We ran r2SCAN, with a whole hole on Ho2O2CN2 in P-3m1 (element: C, hole: whole) and found that its first-inflection energy of the carbon K absorption edge with a full 1s core hole is 287.6 eV, its position of the first C K-edge XANES peak (full core hole) is 288.0 eV, its absorption cross-section at the first C K-edge peak with a full core hole is 14.345 Mb and its C K-edge XAS energy at maximum intensity, E_max (FCH) is 288.0 eV.